{"formula": "diamond cubic Si", "case": "B–vacancy pair (B_{Si}–V_{Si}), charge -1, spin 1, about C3v symmetry, nucleus: Si with 4 Si at 2.36 to 2.37 Å, 3.99 Å from the atom with the most spin, mean of 6 alike", "xc": "DD-PBE0 on HSE06 geometries", "Voronoi atomic spin population ρ [electrons]": 0.032}
{"formula": "baddeleyite-type HfO2", "case": "Hf-site Mg (Mg_{Hf}), charge -1, spin 1/2, about C1 symmetry, nucleus: Hf with 7 O at 2.04 to 2.23 Å, 2.23 Å from the atom with the most spin", "xc": "DD-PBE0 on HSE06 geometries", "remark": "this charge is never the stable one", "Voronoi atomic spin population ρ [electrons]": -0.011}
{"formula": "alpha-quartz SiO2", "case": "Si-site Ir (Ir_{Si}), charge +2, spin 1/2, about C2 symmetry, nucleus: Si with 4 O at 1.58 to 1.74 Å, 3.23 Å from the atom with the most spin, mean of 2 alike", "xc": "DD-PBE0 on HSE06 geometries", "Voronoi atomic spin population ρ [electrons]": 0.000}
{"formula": "4H-SiC", "case": "complex of C-site O and C-site O (O_{C}–O_{C}), 4H polytype, charge +1, spin 1/2, on the hexagonal site of C and the hexagonal site of C, about C1 symmetry, nucleus: C with 4 Si at 1.85 to 1.90 Å, 4.93 Å from the atom with the most spin", "xc": "r²SCAN on HSE06 geometries", "remark": "this charge is never the stable one", "Voronoi atomic spin population ρ [electrons]": 0.013}
{"formula": "beta-Si3N4", "case": "complex of N-site C and Si-site P (C_{N}–P_{Si}), charge +1, spin 1/2, on the N site with 3 Si at a mean 1.73 Å, about Cs symmetry, nucleus: Si with 4 N at 1.73 to 1.75 Å, 3.4 Å from the atom with the most spin, mean of 2 alike", "xc": "r²SCAN on HSE06 geometries", "Voronoi atomic spin population ρ [electrons]": 0.000}